Computed values

* SiPb [P63mc], Ge substituting for Pb, 1 in 18: LDA electronic DOS in a window of about ±0.4 eV centered on the Fermi energy 0.086 states/eV per atom
* (11$\bar{2}$0)-oriented MgCdSSe surface [R3m], 4.2 Å film: PBEsol average nearest-neighbor distance 2.428 angstrom, z$_{max}$ − z$_{min}$ of the slab's atomic positions 2.600 angstrom, shortest interatomic distance 2.387 angstrom